Computed values

| crystal | symmetry | case | theory | remark | result | measured |
|---|---|---|---|---|---|---|
| CoFeCaP2 | I-4m2 | (100) surface, 7.6 Å thick layer | DFT (PBE) | doubtful | surface energy per unit area 1.54 J m-2 | - |
| Ge3Si3N8 | R3 | neutral vacancy on the Ge sublattice, 28-atom supercell | DFT (PBEsol) | - | mean radial displacement of the defect's first coordination shell (positive outward) -0.016 Å; maximum atomic displacement in the host lattice 0.139 Å | - |
| Os2Sc | P63/mmc | substitutional Ti impurity at the Sc site, 1 out of 12 | WC | doubtful: it includes the strain energy of another functional's geometry | substitution energy 0.70 eV | - |
| ZrTiGe2Si2 | F222 | - | r2SCAN meta-GGA | - | density of states within about 0.4 eV of the Fermi energy 0.338 states/eV per atom | - |
| Al4B4N4As3P | P-6m2 | - | DFT-LDA | - | average volume per atom 14.7 Å^3/atom | - |
| Pt2Mo-type VNi2 | Immm | - | MACE-MPA-0 (machine-learned potential) | - | heat of formation -0.23 eV/atom | - |
| NbTaHf2C4 | P4/mmm | (110) surface, 9.1 Å thick layer | RPBE | - | vacuum work function 3.11 eV | - |
| MoWSSe3 | Cm | neutral W-on-Mo antisite defect (next to 3 S and 3 Se), 24-atom supercell | PBE+D3(BJ) | - | mean radial displacement of the defect's first coordination shell (positive outward) 0.001 Å; maximum atomic displacement in the host lattice 0.006 Å | - |
| Al3AgTaTi | Amm2 | - | DFT (PBE) | - | a-axis length 4.157 Å; cell parameter along the b axis 3.985 Å; cell length c 11.97 Å | - |
| ferroelectric lithium metaniobate | R3c | (11-20) surface, 5.1 Å thick layer | AM05 | - | CBM depth below vacuum 2.59 eV | LiNbO3 (R3c): electron affinity = 1.5 eV |
| Ni3Fe5B4 | Pm | - | DFT (PBE) | - | average bond length from Ni to its 15 closest atoms 2.486 Å; average bond length from Fe to its 15 closest atoms 2.487 Å | - |
| Al4Li9 | C2/m | (001) surface, 10.3 Å thick layer | r²SCAN+D3(BJ) | - | density of states within about 0.2 eV of the Fermi energy 0.274 states/eV per atom | - |
| low quartz (silicon(IV) oxide) | - | (0001) surface, 9.2 Å thick layer | DFT (PBE) | - | surface energy per unit area 2.24 J m-2 | SiO2 (quartz, P3121): mean surface energy = 0.78 J/m² (powder) |
| CsCl-type SiRu | Pm-3m | neutral Ru vacancy, 32-atom cell, Si-rich | PET-OMAD-S (machine-learned potential) | - | energy of formation 0.77 eV | - |
| Ti3ZrO8 | C222 | substitutional In impurity at the Ti site (site 1 of 2), 1 out of 9 | DFT-LDA | doubtful: it includes the strain energy of another functional's geometry | substitution energy 7.06 eV | - |
| KO3Br | R3m | - | r2SCAN meta-GGA | - | ε(0) 6.3 | static permittivity = 7.3 (298 K, at 2 MHz) |
| tellurium | - | (0001)-oriented film, ~14 Å thick | DFT (PBE) | - | a-axis length 4.495 Å; cell parameter along the b axis 7.786 Å | - |
| hafnium zirconate | Cmmm | (100) surface, 3.4 Å thick layer | DFT (PBEsol) | - | surface energy per unit area 2.12 J m-2 | - |
| titanium(IV) oxide | P3221 | (10-11) surface, 7.8 Å thick layer | DFT (PBEsol) | - | ionization energy 7.92 eV | TiO2 (anatase, I41/amd): ionisation energy = 7.3 eV (valence band maximum relative to vacuum) |
| geikielite (MgTiO3) | R-3 | (0001) surface, 9.2 Å film | DFT (PBEsol) | - | ionization energy 5.97 eV | - |
| anti-ThCr2Si2-type BiGd2O2 | - | (101) surface, 7.4 Å thick layer | DFT (PBEsol) | - | magnetic moment 2.79 Bohr magnetons per atom | - |
| rock-salt MgSe | Fm-3m | (110) surface, 5.8 Å film | HSE06 hybrid DFT | - | calculated E_gap 0.91 eV | bulk MgSe (zinc blende, F-43m): band gap = 4.05 eV (300 K) |
| MoSSe | P3m1 | 2D sheet, 1-layer | PBE+D3(BJ) | - | average nearest-neighbor distance ⟨dNN⟩ 2.447 Å; vertical height h between the lowest and highest atoms 3.245 Å; a-axis length 3.215 Å | - |
| aluminum orthotantalate | P2/c | - | DFT (PBEsol) | - | minimum interatomic distance 1.894 Å | - |